Computed values

Task: estimate the rev-vdW-DF2 result for an adlayer of EtCp on Si-terminated NiSi2(111) (surface cell area 1.15 nm²).
Answer: Φ at 3.5 adsorbates per nm² 3.98 eV, layer-averaged Bader charge of the adsorbates at a surface density of 3.5 nm⁻² -0.84 e, Φ at 4.3 adsorbates per nm² 3.99 eV, layer-averaged Bader charge of the adsorbates at a surface density of 4.3 nm⁻² -0.77 e, Φ at 5.2 adsorbates per nm² 3.75 eV and layer-averaged Bader charge of the adsorbates at a surface density of 5.2 nm⁻² -0.85 e

Q: What does rev-vdW-DF2 give for molecularly adsorbed 1,3-cyclohexadiene on Ru (101̄5) (1.69 nm² cell, chd: 1,3-cyclohexadiene)?
A: The Φ at 0.6 adsorbates per nm² is 4.46 eV, the layer-averaged Bader charge of the adsorbates at a surface density of 0.6 nm⁻² is -0.25 e, the Φ at 1.2 adsorbates per nm² is 4.21 eV, the layer-averaged Bader charge of the adsorbates at a surface density of 1.2 nm⁻² is -0.29 e, the Φ at 1.8 adsorbates per nm² is 3.94 eV and the layer-averaged Bader charge of the adsorbates at a surface density of 1.8 nm⁻² is -0.33 e.

Task: estimate the PBEsol on rescaled r2SCAN geometries result for a freestanding [21̄1̄0]-oriented nanowire, 0.47 nm in diameter, of hexagonal Pd₂Si (palladium silicide) (space group P6̄2m) (Pd₅Si₃ per period, 8 atoms in total) (remark: this method missed its lab check on elements' work functions; partly reconstructed from the ideal cut).
Answer: electron work function 4.20 eV

Task: estimate the rev-vdW-DF2//r2SCAN+rVV10 result for Al(110) + 8.9 O/nm² (adsorbed on the bare surface) (0.90 nm² surface cell) (remark: a rebuilt layer, which a real surface needn't reach; r2SCAN+rVV10 missed its lab check on level shifts).
Answer: E_vac − EF 4.34 eV and ΔΦ relative to the unmodified surface 0.08 eV

Q: What does r2SCAN+rVV10 give for Pt grown pseudomorphically on the clean MgO(100) surface (θ = 2 ML)?
A: The work function, φ is 5.75 eV, the nearest-neighbor distance from the first layer to substrate O is 2.31 angstrom, the Bader partial charge per atom in the first layer is -0.14 e, the unsigned Hirshfeld spin moment per atom in the outermost layer is 0.53 μB and the d-band centre of the outermost atomic layer, referenced to the Fermi energy is -2.02 eV.

Q: What does rev-vdW-DF2 give for the PF₃ adsorbate layer on the mixed Mo–Si termination of tetragonal MoSi₂(110) (surface cell area 1.25 nm²)?
A: The Φ at 3.2 adsorbates per nm² is 5.44 eV, the layer-averaged Bader charge of the adsorbates at a surface density of 3.2 nm⁻² is -0.20 e, the Φ at 4.0 adsorbates per nm² is 5.56 eV, the layer-averaged Bader charge of the adsorbates at a surface density of 4.0 nm⁻² is -0.19 e, the Φ at 4.8 adsorbates per nm² is 5.65 eV and the layer-averaged Bader charge of the adsorbates at a surface density of 4.8 nm⁻² is -0.18 e.

Q: What does RPBE on rescaled r2SCAN geometries give for an isolated 1.91 nm thick (111) slab of cubic Au (gold) (space group Fm3̄m) (8 ML thick) (remark: this method missed its lab check on elements' work functions)?
A: The electron work function is 4.97 eV.

Q: What does PBEsol on rescaled r2SCAN geometries give for a freestanding [110]-oriented nanowire, 1.2 nm in diameter, of cubic PtAl (space group P2₁3) (Al₂₇Pt₂₇ per period, 54 atoms in total) (remark: this method missed its lab check on elements' work functions)?
A: The electron work function is 4.67 eV.

Task: estimate the r2SCAN result for an isolated 0.84 nm thick (101̄0) slab of hexagonal MoP (molybdenum phosphide) (space group P6̄m2) (asymmetric slab of 6 atomic layers, ordered F adlayer (9.7 atoms/nm²) on the P-terminated top surface) (remark: this method missed its lab check on elements' work functions).
Answer: work function Φ averaged over both faces 5.03 eV

Task: estimate the rev-vdW-DF2 result for one Nb atom on free-standing monolayer 1H-TaS2 with one Ta vacancy (where it lands, in a periodic sheet of 47 atoms).
Answer: work function of the atom-bearing side 6.12 eV

Q: What does rev-vdW-DF2 give for an adlayer of AlCl on Ir(111) (1.03 nm² cell) (remark: lies above a mixture of thinner and denser layers in rev-vdW-DF2)?
A: The Φ at 6.8 adsorbates per nm² is 4.95 eV and the layer-averaged Bader charge of the adsorbates at a surface density of 6.8 nm⁻² is 1.26 e.

Q: What does r2SCAN on rescaled PBEsol geometries give for a freestanding [110]-oriented nanowire, 1.31 nm in diameter, of cubic CoAl (cobalt aluminide) (space group Pm3̄m) (Al₂₄Co₂₄ per period, 48 atoms in total) (remark: this method missed its lab check on elements' work functions)?
A: The electron work function is 4.29 eV.

Task: estimate the rev-vdW-DF2 result for Mo(321) slab with a CH₃ adsorbate layer (surface cell area 1.11 nm²).
Answer: Φ at 7.2 adsorbates per nm² 3.82 eV, layer-averaged Bader charge of the adsorbates at a surface density of 7.2 nm⁻² -0.49 e, Φ at 9.0 adsorbates per nm² 3.80 eV, layer-averaged Bader charge of the adsorbates at a surface density of 9.0 nm⁻² -0.47 e, Φ at 9.9 adsorbates per nm² 3.73 eV and layer-averaged Bader charge of the adsorbates at a surface density of 9.9 nm⁻² -0.49 e

Q: What does r2SCAN+rVV10 give for Ag(100) + 12.0 Cl/nm² (adsorbed on the bare surface) (1.33 nm² surface cell) (remark: a rebuilt layer, which a real surface needn't reach; this method missed its lab check on level shifts)?
A: The E_vac − EF is 5.68 eV and the ΔΦ relative to the unmodified surface is 1.41 eV.

Q: What does rev-vdW-DF2 give for the NH adlayer on the Si-terminated C49-TiSi₂(021) surface (a < c < b) (surface cell area 1.36 nm²) (remark: the surface itself rearranges; a forced packing, past saturation)?
A: The Φ at 16.2 adsorbates per nm² is 4.39 eV and the layer-averaged Bader charge of the adsorbates at a surface density of 16.2 nm⁻² is -1.40 e.

Q: What does rev-vdW-DF2 give for Rh(111) slab with an Al(CH₃) adsorbate layer (surface cell area 1.01 nm²)?
A: The Φ at 1.0 adsorbates per nm² is 5.08 eV, the layer-averaged Bader charge of the adsorbates at a surface density of 1.0 nm⁻² is 1.25 e, the Φ at 4.0 adsorbates per nm² is 4.67 eV, the layer-averaged Bader charge of the adsorbates at a surface density of 4.0 nm⁻² is 1.25 e, the Φ at 6.0 adsorbates per nm² is 4.56 eV and the layer-averaged Bader charge of the adsorbates at a surface density of 6.0 nm⁻² is 1.24 e.

Q: What does r2SCAN+rVV10 give for a full inhibitor layer of tris(dimethylamino)(methyl)silane (bound by SiMe(NMe2)3 → SiC7H20N3* + ½ H2) on bare copper(111) (in-plane cell area 1.48 nm², areal density of 2.0 molecules/nm²) (remark: the full layer is unfavourable at 200 °C and 100 Pa; this layer may not form)?
A: The work function φ is 3.29 eV.

Task: estimate the rev-vdW-DF2 result for an adlayer of IrCp on Si-terminated IrSi(011) (axes b < a < c) (surface cell area 1.57 nm²).
Answer: Φ at 2.5 adsorbates per nm² 3.58 eV, layer-averaged Bader charge of the adsorbates at a surface density of 2.5 nm⁻² -0.54 e, Φ at 3.2 adsorbates per nm² 3.46 eV, layer-averaged Bader charge of the adsorbates at a surface density of 3.2 nm⁻² -0.53 e, Φ at 3.8 adsorbates per nm² 3.50 eV and layer-averaged Bader charge of the adsorbates at a surface density of 3.8 nm⁻² -0.59 e

Task: estimate the PBEsol on rescaled r2SCAN geometries result for an isolated 4.04 nm thick (110) slab of cubic W (tungsten) (space group Im3̄m) (18 ML thick) (remark: this method missed its lab check on elements' work functions).
Answer: electron work function 4.89 eV

Task: estimate the PBEsol on rescaled r2SCAN geometries result for an isolated 0.43 nm thick (111) slab of cubic RuAl (ruthenium aluminide) (space group Pm3̄m) (5 atomic planes thick, aluminum outermost on each side) (remark: this method missed its lab check on elements' work functions).
Answer: electron work function 4.62 eV

Task: estimate the rev-vdW-DF2 result for an adlayer of dmap on Ni/Si-terminated NiSi(111) (1.54 nm² cell, dmap: 1-dimethylamino-2-propoxide) (remark: a forced packing, past saturation).
Answer: Φ at 4.5 adsorbates per nm² 3.42 eV and layer-averaged Bader charge of the adsorbates at a surface density of 4.5 nm⁻² -0.81 e

Q: What does rev-vdW-DF2 give for an adlayer of OH on Si-terminated TaSi2(10-12) (1.53 nm² cell)?
A: The Φ at 0.7 adsorbates per nm² is 4.72 eV, the layer-averaged Bader charge of the adsorbates at a surface density of 0.7 nm⁻² is -0.79 e, the Φ at 2.0 adsorbates per nm² is 4.37 eV and the layer-averaged Bader charge of the adsorbates at a surface density of 2.0 nm⁻² is -0.80 e.

Q: What does r2SCAN+rVV10 give for a pseudomorphic Pd film on Ag(100) (θ = 2 ML)?
A: The work function, φ is 5.12 eV, the nearest-neighbor distance from the first layer to substrate Ag is 2.79 angstrom, the Bader partial charge per atom in the first layer is -0.05 e, the unsigned Hirshfeld spin moment per atom in the outermost layer is 0.20 μB and the d-band centre of the outermost atomic layer, referenced to the Fermi energy is -1.53 eV.

Q: What does rev-vdW-DF2 give for an adlayer of SiH on the Si termination of NbSi₂(101̄2) (surface cell area 1.53 nm²) (remark: the surface itself rearranges)?
A: The Φ at 11.7 adsorbates per nm² is 4.50 eV, the layer-averaged Bader charge of the adsorbates at a surface density of 11.7 nm⁻² is -0.08 e, the Φ at 13.7 adsorbates per nm² is 4.36 eV, the layer-averaged Bader charge of the adsorbates at a surface density of 13.7 nm⁻² is -0.09 e, the Φ at 14.3 adsorbates per nm² is 4.37 eV and the layer-averaged Bader charge of the adsorbates at a surface density of 14.3 nm⁻² is -0.09 e.

Q: What does rev-vdW-DF2 give for an adlayer of atomic Al on Al-terminated γ-TiAl(110) (1.37 nm² cell) (remark: lies above a mixture of thinner and denser layers in rev-vdW-DF2)?
A: The Φ at 2.2 adsorbates per nm² is 4.37 eV, the layer-averaged Bader charge of the adsorbates at a surface density of 2.2 nm⁻² is -0.14 e, the Φ at 4.4 adsorbates per nm² is 4.51 eV, the layer-averaged Bader charge of the adsorbates at a surface density of 4.4 nm⁻² is -0.09 e, the Φ at 6.6 adsorbates per nm² is 4.58 eV and the layer-averaged Bader charge of the adsorbates at a surface density of 6.6 nm⁻² is -0.06 e.

Q: What does r2SCAN+rVV10 give for a pseudomorphic Ag film on Pt(111) (θ = 3 ML) (remark: the slab's magnetism may be an artefact)?
A: The work function, φ is 4.65 eV, the nearest-neighbor distance from the first layer to substrate Pt is 2.85 angstrom, the Bader partial charge per atom in the first layer is 0.11 e, the unsigned Hirshfeld spin moment per atom in the outermost layer is 0.00 μB and the d-band centre of the outermost atomic layer, referenced to the Fermi energy is -4.48 eV.

Q: What does r2SCAN+rVV10 give for pseudomorphic W on Ir(111) (2 monolayers)?
A: The work function, φ is 5.53 eV, the nearest-neighbor distance from the first layer to substrate Ir is 2.68 angstrom, the Bader partial charge per atom in the first layer is 0.44 e, the unsigned Hirshfeld spin moment per atom in the outermost layer is 0.00 μB and the d-band centre of the outermost atomic layer, referenced to the Fermi energy is 0.21 eV.

Q: What does rev-vdW-DF2 give for an adlayer of Cp on Sc/Si-terminated ScSi(010) (axes c < a < b) (surface cell area 1.16 nm²)?
A: The Φ at 3.4 adsorbates per nm² is 3.81 eV, the layer-averaged Bader charge of the adsorbates at a surface density of 3.4 nm⁻² is -0.68 e, the Φ at 4.3 adsorbates per nm² is 4.35 eV, the layer-averaged Bader charge of the adsorbates at a surface density of 4.3 nm⁻² is -0.66 e, the Φ at 5.2 adsorbates per nm² is 4.53 eV and the layer-averaged Bader charge of the adsorbates at a surface density of 5.2 nm⁻² is -0.62 e.

Task: estimate the PBEsol on rescaled r2SCAN geometries result for a freestanding [110]-oriented nanowire, 0.98 nm in diameter, of cubic IrAl (space group Pm3̄m) (Al₁₂Ir₁₂ per period, 24 atoms in total) (remark: this method missed its lab check on elements' work functions).
Answer: electron work function 4.54 eV

Q: What does rev-vdW-DF2 give for CH₃O overlayer on CoSi(100) with both Co and Si exposed (surface cell area 1.17 nm²) (remark: the surface itself rearranges; at best metastable in rev-vdW-DF2; may be far too high, as forms that rebuild the surface were set aside)?
A: The Φ at 12.8 adsorbates per nm² is 3.04 eV and the layer-averaged Bader charge of the adsorbates at a surface density of 12.8 nm⁻² is -0.78 e.

Task: estimate the r2SCAN+rVV10 result for pseudomorphic Al on Pd(110) (1 monolayer) (remark: the program warned about an electronic state; the slab's magnetism may be an artefact).
Answer: work function, φ 4.02 eV, nearest-neighbor distance from the first layer to substrate Pd 2.42 angstrom, Bader partial charge per atom in the first layer 1.61 e and unsigned Hirshfeld spin moment per atom in the outermost layer 0.01 μB

Task: estimate the rev-vdW-DF2//r2SCAN+rVV10 result for initially bare cubic TaN(100), after replacing 7.8 N per nm² by 3 F each (0.77 nm² cell) (remark: a rebuilt layer, which a real surface needn't reach; r2SCAN+rVV10's magnetism here may be an artefact; the slab may be too thin; the starting surface has a lower form).
Answer: E_vac − EF 5.57 eV and ΔΦ relative to the unmodified surface 2.05 eV